Calculations on La2Al (Pnma) with BLYP (remark: doubtful: it includes the strain energy of another functional's geometry) yield a formation energy per atom of -0.27 eV atom⁻¹.
Calculations on trigonal Se (#152) (+4.5% [112̄0]/[0001] shear strain) with PBEsol yield a mh* (harmonic average over directions) of 0.445 m0. In the lab, unstrained Se (trigonal, P3121) shows a hole mass of 1.4 m_e (density-of-states).
With LDA, we obtain for C₆HF₂N₃O₆ (#5) (remark: doubtful) a mh* (harmonic average over directions) of 5.221 m0.
With r2SCAN, we obtain for GaZr₄B (#124) a crystal density of 6.682 g/cc, a mean nearest-neighbour (NN) spacing of 2.646 Å, a lattice constant a of 6.404 Å, a cell parameter along the c axis of 5.398 Å and an average Zr-site bond length (2 nearest neighbors) of 2.636 Å.